Computed values

LaFeIrSi2 (I-4m2, #119)
functional: DFT (LDA)
density of states within about 0.2 eV of the Fermi energy: 0.544 states/eV per atom

Nb4Ni (C2/m, #12), cell parameters taken from Nb4Pd
functional: hybrid DFT (HSE06)
density of states within about 0.2 eV of the Fermi energy: 0.733 states/eV per atom

ScCu2Ga3 (P6/mmm, #191)
functional: r2SCAN+SOC
density of states within about 0.2 eV of the Fermi energy: 0.277 states/eV per atom

SrMgZn2Ge2 (P-3m1), -1.6% biaxial strain in the (0001) plane
functional: DFT (PBEsol)
density of states within about 0.2 eV of the Fermi energy: 0.172 states/eV per atom
E_strain: 4.975 meV/atom
half-trace of the in-plane stress tensor (compression negative): -2.417 GPa

Au2AgGa (R-3m)
functional: DFT (PBEsol)
density of states within about 0.2 eV of the Fermi energy: 0.305 states/eV per atom
mean Fermi velocity ⟨vF⟩: 9.570 10⁵ m/s
isotropically averaged Drude plasma energy: 7.783 eV
Drude plasma frequency for light polarized in the basal plane: 7.753 eV
ωp ∥ c: 7.842 eV
mean ρ0 × λ over crystal directions: 9.386 10⁻¹⁶ Ω m²

TmBi2O4Br (P4/mmm), +0.75% biaxial strain in the (001) plane
functional: hybrid DFT (HSE06)
density of states within about 0.2 eV of the Fermi energy: 0.390 states/eV per atom
degree of spin polarisation around EF: -100 %
largest local spin magnetic moment μ_spin: 1.945 Bohr magnetons

MoNi3Zn2 (P4/mmm, #123)
functional: LDA (VWN)
density of states within about 0.2 eV of the Fermi energy: 0.603 states/eV per atom

Ti4SiC2S (P-6m2)
functional: hybrid DFT (HSE06)
density of states within about 0.2 eV of the Fermi energy: 0.296 states/eV per atom

Ti4Fe (I4/m, #87)
functional: rev-vdW-DF2
density of states within about 0.2 eV of the Fermi energy: 1.316 states/eV per atom

β-molybdenum digermanide (I4/mmm, #139), uniaxial strain ∥ [001]: +0.8%
functional: DFT (r2SCAN)
density of states within about 0.2 eV of the Fermi energy: 0.174 states/eV per atom
mean Fermi velocity ⟨vF⟩: 4.169 10⁵ m/s
E_strain: 1.085 meV/atom
uniaxial stress (+ tensile, − compressive): 2.629 GPa

zirconium monoarsenide (ZrAs) (R3m, #160)
functional: hybrid DFT (HSE06)
density of states within about 0.2 eV of the Fermi energy: 0.170 states/eV per atom
mean Fermi velocity ⟨vF⟩: 3.398 10⁵ m/s

AlB2-type scandium diboride, uniaxial strain ∥ [0001]: +3%
functional: DFT (LDA)
density of states within about 0.2 eV of the Fermi energy: 0.331 states/eV per atom
mean Fermi velocity ⟨vF⟩: 5.889 10⁵ m/s
E_strain: 9.885 meV/atom
uniaxial stress (+ tensile, − compressive): 10.77 GPa